Computed values

We ran HSE06 on r²SCAN geometries on an O atom (bonded to 2 In and 2 Zn; 3.53 Å from the defect) at an O vacancy (charge 0; the missing O was bonded to 2 In, 1 Ga and 1 Zn; nearest metals Ga at 1.4 Å, In at 2.0 Å, Zn at 2.5 Å, In at 2.7 Å and Zn at 3.2 Å) in a-InGaZnO4 (remark: such values missed their lab check; a learned potential made the glass) and found that its ¹⁷O quadrupole coupling constant (C_Q) is -3.47 MHz.

We ran rev-vdW-DF2 on r²SCAN+rVV10 geometries on the reaction Si-O + H2O → Si-OH + H-O of one molecule with one Si-O bond in amorphous Hf2Si2O5N2 (at one 1.62 Å bond picked for a low transition state and for a low product, with the attacked Si bonded to 3 O and 1 N, and the leaving O to 2 Si at an angle of 132° to the bond) (remark: barely checked against measurements; a learned potential made the glass; other bonds change too; probably about 0.2 eV too low, to judge by coupled cluster on molecules; the search is unsure in glasses with a metal; includes a lasting rearrangement of the glass) and found that its energy of the activated complex relative to the free gas and the bare glass is 0.37 eV.

We ran RPBE//rev-vdW-DF2 on the reaction SiCl2OC(CH3)(CHC(CH3)(O))* → SiClOC(CH3)(CHC(CH3)(O))* + Cl* on Ni/Si-terminated NiSi(010) (axes b < a < c) (remark: not checked against measurements) and found that its energy of reaction with all species adsorbed separately is -0.37 eV.

When the gas-phase dissociative ionization e⁻ + SiCl3(OPh) → SiCl2(OPh) + Cl⁺ + 2 e⁻ is calculated with r²SCAN-D4//ωB97X-D3(BJ) (remark: not checked against measurements), the thermochemical threshold E_th(0 K) is 17.70 eV.

When gaseous BMe2(NMe2) is calculated with PBE0-D3(BJ), the B-C bond length (central atom to ligand) is 1.579 Å, the B-N bond length (central atom to ligand) is 1.405 Å, the IAO charge on the central B is 0.32 e and the Q_Bader of the central B is 2.05 e.

We ran ωB97M-V//ωB97X-D3(BJ) on the gas-phase dissociation GaMe(vinyl)⁺ → GaMe⁺ + C2H3 (remark: not checked against measurements) and found that its dissociation energy (T = 0 K) is 3.59 eV.

We ran r²SCAN with semicore states on an In atom (bonded to 5 O at 2.11 to 2.19 Å) in In-Ga-Zn oxide (amorphous, 2:1:1 metal atomic ratio) (no defects, quench #3) (remark: such values missed their lab check, which had only other elements; a learned potential made the glass) and found that its ¹¹⁵In quadrupole coupling C_Q (eQV_zz/h) is 286 MHz.

When the H–Pt complex (H(i)–Pt(Si)) in Si (charge -1, atom: Si with 3 Si at 2.32 to 2.34 Å and 1 Pt at 2.36 Å, 2.4 Å from the defect) is calculated with PBEsol ΔSCF on r²SCAN geometries (remark: such values missed their lab check; the ground state's spin is unsure; one k-point can split like atoms by about 0.3 eV; the frozen core may make Si's shifts 10 to 20% too large), the Si 2p core-level shift (CLS) referenced to the ideal bulk crystal is -0.72 eV.

We ran rev-vdW-DF2//r²SCAN+rVV10 on Mo(CO)6 adsorbed on a full inhibitor layer of pyridine (bound by pyridine → pyridine*; 0.9 per nm²) on non-crystalline Al2O3 with 7.2 surface OH groups per square nanometer (1.11 nm² periodic slab model) (remark: not checked against measurements; one patch of a glass that a learned potential made; the slab has a lower form) and found that its molecular E_ads, negative for exothermic adsorption is -0.70 eV.

When SiIOH* dissociation to SiOH* + I* over the hexagonal MoSi2(10-11) surface with Si termination is calculated with harmonic transition-state theory on rev-vdW-DF2 (remark: this method missed its lab check on barriers; the saddle has no imaginary mode on a rigid slab; the barrier may be too low, as DFT didn't follow the whole path), the log10 of the forward rate coefficient in s⁻¹ at 200 °C is 9.4, the log10 of the forward rate coefficient in s⁻¹ at 300 °C is 10.2 and the log10 of the forward rate coefficient in s⁻¹ at 400 °C is 10.7.

We ran r²SCAN+rVV10//rev-vdW-DF2 on the elementary step CH3N* + * → CH2N* + H* on RuAl(100) with Al termination (remark: not checked against measurements) and found that its energy of reaction with all species adsorbed separately is 0.51 eV.

When a C atom (bonded to 2 C and N) of intact adsorbed aniline on Ge(100)-p(2×2) (clean, buckled dimers) (surface coverage 0.78 nm⁻²) is calculated with r²SCAN ΔSCF on r²SCAN+rVV10 geometries (remark: less sure, as electrons probably drifted into a level that the hole pulls down), the carbon 1s ionisation energy referred to the adsorbate-free surface's vacuum level after calibration against a single measured line is 291.14 eV.

When a free pair of neutral aluminum and mercury atoms (lowest state found, E(AB) − E(A) − E(B)) is calculated with scalar-relativistic LDA (remark: not checked against measurements), the interaction potential at an internuclear distance of 2 Å is 1.013 eV, the interaction potential at an internuclear distance of 2.2 Å is -0.153 eV, the interaction potential at an internuclear distance of 2.4 Å is -0.591 eV and the interaction potential at an internuclear distance of 2.6 Å is -0.692 eV.

We ran r²SCAN+rVV10 on initially bare GaAs(110), after adsorbing 6.7 HF per nm² (1.35 nm² cell) (remark: this method missed its lab check on level shifts) and found that its E_v of the slab's upper half relative to E_vac is -6.71 eV and its CBM of the slab's upper half vs. vacuum is -5.14 eV.

When RhO(CH2CHCHCH2)* → RhO* + CH2CHCHCH2* on Rh(211) is calculated with harmonic transition-state theory on rev-vdW-DF2 (remark: this method missed its lab check on barriers), the log10 of the forward rate coefficient in s⁻¹ at 200 °C is 9.5, the log10 of the forward rate coefficient in s⁻¹ at 300 °C is 10.2, the log10 of the forward rate coefficient in s⁻¹ at 400 °C is 10.6 and the log10 k_b (s⁻¹ per site, unit coverages) at 300 °C is 5.8.

We ran r2SCAN meta-GGA on an O atom (bonded to 1 Ga and 2 Zn; to 1 In, 1 Ga and 2 Zn without the defect; 3.55 Å from the defect) at interstitial H (charge -1; as a hydroxyl; nearest metals Zn at 2.4 Å, Ga at 2.6 Å, Ga at 2.7 Å, Zn at 3.0 Å and Ga at 3.0 Å) in In-Ga-Zn oxide (amorphous, 1:1:2 metal atomic ratio) (remark: not checked against measurements; a learned potential made the glass; metals trap two of the electrons, and in HSE06 such forms are almost never as stable as charge +1; without the cell's charged background, about 0.2 eV higher per unit of positive charge; with the core hole its sign may differ) and found that its O 1s binding energy shift without final-state effects, relative to the O average in the defect-free film is -0.28 eV and its initial-state O 1s core-level binding energy shift relative to the same atom in the defect-free structure is -0.16 eV.

We ran DD-RSH-CAM on a Mg-on-Zr substitution (MgZr) in Hf1 O4 Zr1 (Cmmm) (remark: this charge state isn't settled) and found that its d_min(Mg–O), q = +2 is 1.86 Å, its displacement of Mg from the lattice site in charge state +2 is 0.51 Å, its d_min(Mg–O), q = +1 is 1.90 Å, its displacement of Mg from the lattice site in charge state +1 is 0.42 Å, its d_min(Mg–O), q = -1 is 2.08 Å and its displacement of Mg from the lattice site in charge state -1 is 0.10 Å.

We ran LAK + Boltzmann transport with a constant mean free path on Ca4 Pd4 Si3 (C2/c) (relaxed using the r2SCAN functional, b the shortest axis and a the longest) (remark: not checked against measurements) and found that its three-axis-averaged transverse orbital Δρ/ρ(0) at Bℓ = 100 T nm (ℓ the mean free path) is 5.0 %, its three-axis-averaged transverse orbital Δρ/ρ(0) at Bℓ = 1000 T nm (ℓ the mean free path) is 110 %, its longitudinal orbital MR (three-axis average, field × mean free path = 100 T nm) is 2.9 % and its longitudinal orbital MR (three-axis average, field × mean free path = 1000 T nm) is 50 %.

When a metal with a share of the trapped electrons at an O vacancy holding one H (charge -1; with two electrons trapped on metals) in a-InZnO (In:Zn = 2:1) is calculated with HSE06 ΔSCF on r²SCAN geometries (remark: not checked against measurements; a learned potential made the glass; most sites may ionize in a larger cell; some sites aren't minima in HSE06; most sites include a lasting rearrangement of the glass; most sites are probably less stable than at charge +1), the 1σ spread of the In 3d core-level binding-energy shift over 4 sites where that atom is In is 0.12 eV.

We ran HSE06 + Boltzmann transport with a constant mean free path on Ge4 La3 Pd4 (Immm) (r2SCAN-relaxed structure, a < b < c) (remark: the same calculation in r2SCAN missed its lab check; so anisotropic that a polycrystal's value can lie far from the mean) and found that its n_H(295 K) from the magnitude of the mean Hall coefficient is 3.24 ×10²² cm⁻³ and its 295 K Hall mobility per nm of MFP is 1.08 cm2/V·s.

When Ca/Ta co-substituted wurtzite AlN with cation-site fractions of 8.33% Ca and 4.17% Ta (fully relaxed Al42Ca4Ta2N48 supercell, one special quasi-random structure) is calculated with DFT-LDA (remark: the same calculation in r2SCAN+rVV10 missed its lab check), the ε_xx^∞ (x ⊥ c) is 4.82 and the high-frequency dielectric constant parallel to the c axis is 5.05.

We ran RPBE on r²SCAN+rVV10 geometries on lone calcium adatom on suspended monolayer 1H-MoS2 with one oxygen dopant replacing an S atom of the upper face (remark: not checked against measurements; assumes that the spin changes freely) and found that its top-to-bottom penetration barrier (E_b) from the as-landed adsorbed state is 6.35 eV and its energy barrier for penetration through the sheet from below, measured from the landing site is 5.64 eV.

We ran r²SCAN-D4//ωB97X-D3(BJ) on the reactant complex of the gas-phase reaction MoO2Br2 + Si(OOH)(OSiH3)3 → MoO2(OOSi(OSiH3)3)Br + HBr (singlet; second reactant: a molecular model of a hydroperoxide; surface modeled: silica) (remark: not checked against measurements) and found that its 298 K enthalpy referenced to the isolated reactants is -43.7 kJ/mol.

We ran rev-vdW-DF2 on the transition state for O diffusion into Co/Si-terminated CoSi(100) (O areal density 1.3 nm⁻², path endpoints: lowest-energy sites on the surface and up to 2.15 Å below it) and found that its vertical offset of O above the highest atoms of the clean substrate is -0.53 Å, its O–Si nearest-neighbour distance is 1.66 Å, its O–Co nearest-neighbour distance is 1.85 Å and its q_Bader(O) is -1.40 e.

We ran PBE0-D3(BJ) on gaseous Ag(OH) and found that its Ag-O bond length (central atom to ligand) is 2.013 Å, its IAO charge on the central Ag is 0.61 e and its Q_Bader of the central Ag is 0.56 e.

We ran rev-vdW-DF2 on an ordered monolayer of the phosphonic acid C6H7O3P (R-PO(OH)2 → RPO3H* + H*, R = phenyl, H* on a surface anion) on bare monoclinic HfO2(-111) (4.58 molecules per nm², 2 per cell) (remark: this kind of calculation missed its lab check; such changes were mostly too negative; a proton has passed between the heads, so the equation gives their average form) and found that its coating-induced work function change Δφ from the vacuum level shift under flat-band conditions is -1.59 eV.

We ran RPBE//rev-vdW-DF2 on the reaction Ru(cyclo[CCHCHCHCH])(Cp)* → Ru(Cp)* + cyclo[CCHCHCHCH]* on Ru(0001) (remark: this method puts whole depositions too far uphill) and found that its energy of reaction with all species adsorbed separately is 0.30 eV.

When the sublimation Zn2(C7H16NO)2(Et)2(s) → Zn2(C7H16NO)2(Et)2(g) (C7H16NO has SMILES CN(C)CCC(C)(C)[O-]) (molecular crystal, space group P21/c, 2 formula units per primitive cell) is calculated with rev-vdW-DF2 (remark: this method missed its lab check on differences between like compounds; probably too high, as the crystal has no thermal expansion or disorder), the ΔS_sub(298 K, 1 bar) is 252 J/(mol K).

When an Au-on-Al substitution (AuAl) in L12 Al3Sc is calculated with GGA-PBEsol (remark: not checked against measurements), the formation energy relative to the unstrained crystal at -1.5% hydrostatic volume strain is 5 meV, the formation energy relative to the unstrained crystal at +1.5% hydrostatic volume strain is -3 meV, the strain-induced change in formation energy for the most favourable defect orientation, (001) biaxial strain of -2% is -15 meV, the strain-induced change in formation energy for the most favourable defect orientation, (001) biaxial strain of +2% is -47 meV, the ΔE_form (-1% strain, uniaxial stress ∥ [100], most stable orientation) is -18 meV and the ΔE_form (+1% strain, uniaxial stress ∥ [100], most stable orientation) is -11 meV.

When a substitutional Sb dopant (SbC) in cubic diamond (C) (total magnetic moment 0 μB for q = +1 and 1 μB for q = 0) is calculated with DD-r²SCAN, the mass-weighted displacement ΔQ between charge states +1 and 0 is 1.16 amu^½ Å and the largest single-atom relaxation between charge states +1 and 0 is 0.09 Å.

We ran DFT-LDA on wurtzite Al0.67Sc0.33N with 8.33% Mg on the cation sublattice and 8.33% O on the anion sublattice (fully relaxed Al28Sc16Mg4N44O4 supercell, one special quasi-random structure) (remark: the same calculation in r2SCAN+rVV10 missed its lab check) and found that its ε_xx^∞ (x ⊥ c) is 5.25 and its high-frequency dielectric constant parallel to the c axis is 5.53.

When Bi1 Pd1 Te1 (P2_13) (DFT-r2SCAN optimised crystal structure) is calculated with GGA-PBEsol (remark: without dispersion, so weakly bound layers or chains may lie too far apart), the Sharvin conductance per unit area through the (001) plane is 0.380 ×10¹⁵ S/m², the Sharvin conductance per unit area through the (110) plane is 0.353 ×10¹⁵ S/m² and the Sharvin conductance per unit area through the (111) plane is 0.355 ×10¹⁵ S/m².